trigonal AgAlS2 in No. 156, [1-100]–[0001] shear strain: +4.5%; r2SCAN; hole effective mass (harmonic mean over directions): 0.722 m_e; total energy per atom referenced to zero strain: 2.552 meV per atom; τ_shear: 0.993 GPa
orthorhombic C2H6S2 in No. 19, [100]–[010] shear strain: +1.5%; r²SCAN+D3(BJ); mean nearest-neighbor separation: 1.192 angstrom; minimum distance from C to its nearest neighbors: 1.088 angstrom; maximum distance from C to its first-shell neighbors: 1.092 angstrom
marcasite FeS2 in Pnnm, +2.4% uniaxial strain along [010]; PET-OMAD-S+D3(BJ) (machine-learned potential); total energy per atom referenced to zero strain: 9.130 meV per atom; uniaxial tensile stress (negative in compression): 9.546 GPa
Ag2CoI4 in P-42m, spins 120° spiral; rVV10; magnetization M: 0.00 μB/atom
rhombohedral CsScS2 in No. 166; r2SCAN; m_e*: 0.54 m_e
triclinic MnPd4Au in No. 2; HSE03; calculated E_g: 0.00 eV
monoclinic TaCdI4 in No. 12; r²SCAN+D3(BJ) (remark: doubtful: the cells may be in different spin or electronic states, so their differences needn't come from the stated change); average volume per atom: 34.0 Å^3/atom
monoclinic CaFeIrGe2 in No. 5; r2SCAN; magnetization M: 0.50 μB/atom
orthorhombic SrCoAl2 in No. 63; HSE06; calculated E_g: 0.00 eV
orthorhombic VTi2NbO8 in No. 35; r2SCAN; magnetization M: 0.17 μB/atom
CaB2F8 in P-3m1; r²SCAN+rVV10 (remark: doubtful); hole effective mass (harmonic mean over directions): 6.963 m_e
rhombohedral Rh in No. 166, at 6 GPa; PBEsol; electronic DOS in a window of about ±0.2 eV centered on the Fermi energy: 1.438 states/eV per atom; mean Fermi speed: 4.213 10⁵ m/s
monoclinic Zr2CoNiSi2 in No. 12, +1.5% uniaxial deformation along [100]; PBEsol; electronic DOS in a window of about ±0.2 eV centered on the Fermi energy: 0.591 states/eV per atom; total energy per atom referenced to zero strain: 2.921 meV per atom; uniaxial tensile stress (negative in compression): 4.062 GPa
trigonal Ti3RuPt2Si3 in No. 156; PBEsol (remark: doubtful: the average over energy may be far from the value at the Fermi level itself, and can even change the other way); electronic DOS in a window of about ±0.2 eV centered on the Fermi energy: 0.556 states/eV per atom
Ti3GaN2 in P63/mmc; MACE-MPA-0 (machine-learned potential); arithmetic mean of the Voigt and Reuss shear moduli: 117.9 GPa; isotropic Young's modulus in the Voigt–Reuss–Hill (VRH) scheme: 290.6 GPa; c11: 325.4 GPa; c12: 82.13 GPa; c13: 121.2 GPa; c33: 331.2 GPa
SrMn3O4 in Cmmm; PBEsol+SOC; electronic DOS in a window of about ±0.2 eV centered on the Fermi energy: 0.443 states/eV per atom; maximum atom-resolved spin moment: 3.720 Bohr magnetons; largest orbital moment magnitude on any atom: 0.013 Bohr magnetons